We ran DFT-LDA on a (11-20) slab of Zn-Al compound Zn3Al (R-3m) (d_slab = 8.4 Å) and found that its work function φ is 4.1 eV.
When a (110) slab of yttrium scandium indium nitride (YSc2InN4) (Imma) (d_slab = 11.5 Å) is calculated with mBEEF, the electron affinity is 2.3 eV.
We ran HSE06 hybrid DFT on CuAl2PSe2 (F222) and found that its reciprocal of the direction-averaged inverse hole effective mass is 0.465 m_0.
We ran r2SCAN meta-GGA on a neutral aluminum vacancy (V(Al)) in iron aluminum fluoride (FeAlF6) (P-31c) (48-atom host supercell) and found that its average outward relaxation of the first-neighbor shell around the defect is 0.242 Å and its max. displacement of host atoms is 0.244 Å.
When a lead atom occupying a tin lattice site (Pb(Sn)) in magnesium copper tin telluride (MgCu2SnTe4) (I-42m) (1 out of 4) is calculated with rev-vdW-DF2, the calculated largest gap near E_F is 0.388 eV and the calculated highest occupied to lowest unoccupied eigenvalue gap is 0.000 eV.
We ran GGA-PBEsol on gold copper silicide (Au2Cu8Si) (C2/m) and found that its cell volume per atom is 13 A^3/atom.
We ran GGA-PBEsol on a silicon atom occupying a gallium lattice site (Si(Ga)) in Ti-Ga compound Ti2Ga (I4/mmm) (1 out of 9) and found that its N(E) within ~0.4 eV of E_F is 0.909 states/eV per atom.
We ran GGA-PBEsol on a (10-11) slab of gold indium antimonide (Au4In2Sb) (R-3m) (d_slab = 6.2 Å) and found that its work function φ is 4.4 eV.
When a nickel atom occupying a silver lattice site (Ni(Ag)) in gamma-CuTi-type TiAg (6.25% Ni substitution) is calculated with r2SCAN+SOC, the N(E) within ~0.4 eV of E_F is 0.502 states/eV per atom.
We ran DD-PBE0 on Zr substituting for V (site 1 of 2) in SrNb2V2O11 (Cm) (1 in 4) and found that its calculated highest occupied to lowest unoccupied eigenvalue gap is 2.338 eV, its total spin moment per cell is 1 μB and its largest atomic spin magnetic moment is 0.444 μB.
When Ba2MgB2S6 (C2/m) is calculated with r2SCAN meta-GGA, the conduction-band effective mass is 0.71 m_0.
We ran GGA-PBEsol on a (11-20) slab of hafnium molybdenum nitride (HfMoN2) (P-6m2) (d_slab = 7.3 Å) and found that its surface energy σ is 2.4 J m-2.